Simulation summary

formula; space group; method; result
Tl₂SrBr₄; C2/m, No. 12; HSE06; theoretical electronic band gap 3.99 eV
AgAlSiS₄; I-4, No. 82; r2SCAN; "n-type DOS effective mass 0.61 m_e; effective density of states in the conduction band at room temperature 1.2e+19 cm^-3; energy separation between the two lowest conduction bands 0.01 eV; hole eff. mass 2.3 m_e; DOS effective mass m*_DOS (holes) 6.4 m_e; valence-band effective DOS at room temperature 4e+20 cm^-3"